Computed values

When SiI₂OH on Si-terminated Mo₃Si(110) is calculated with rev-vdW-DF2, the closest Si(ads)–Mo(surf) contact is 2.46 Å, the closest I(ads)–Mo(surf) contact is 2.97 Å, the O–H bond length in the adsorbate is 0.97 Å, the O–Si bond length in the adsorbate is 1.65 Å and the Si–I bond length in the adsorbate is 2.72 Å.
We ran vdW-DF2 on SiH2(NMe2)2 adsorbed on bare Mo(110) (coverage 0.89 per nm², intact) and found that its shortest bond length between an Si atom of the adsorbate and an Mo atom of the surface is 2.62 Å.
We ran rev-vdW-DF2 on Si₂H₆ adsorbed on the Mo-precovered (19.4 nm⁻²), Si-terminated (112) surface of tetragonal MoSi₂ (1.24 nm² cell) (remark: the surface itself rearranges; the layer rearranges into a lower form than its reference; an adsorbed state may be short-lived; it may split as it lands) and found that its closest Si(ads)–Mo(surf) contact is 2.60 Å, its closest H(ads)–Mo(surf) contact is 1.81 Å, its longest Si–H bond in the adsorbed species is 1.86 Å and its Si–Si bond length in the adsorbate is 2.35 Å.
We ran r²SCAN+rVV10 on SiH3(NMe2) adsorbed on bare β-Mo2N(001) (coverage 0.69 per nm², intact) (remark: partly dissociated, with a bond stretched by over 18%; the surface is metastable, as it has a lower form; at best metastable, as a reacted form is lower in r2SCAN+rVV10) and found that its shortest bond length between an Si atom of the adsorbate and an Mo atom of the surface is 2.48 Å, its shortest bond length between an N atom of the adsorbate and an Mo atom of the surface is 2.42 Å, its shortest bond length between an H atom of the adsorbate and an Mo atom of the surface is 1.82 Å, its largest change in d(Si–H) from the free to the adsorbed molecule is 0.300 Å, its largest change in d(Si–N) from the free to the adsorbed molecule is 0.117 Å and its largest change in d(C–N) from the free to the adsorbed molecule is 0.022 Å.
When SiH2Cl2 adsorbed on Si-terminated Mo5Si3(110) is calculated with rev-vdW-DF2, the closest Si(ads)–Mo(surf) contact is 2.52 Å, the closest H(ads)–Mo(surf) contact is 1.79 Å, the Cl–Si bond length in the adsorbate is 2.08 Å and the Si–H bond length in the adsorbate is 1.70 Å.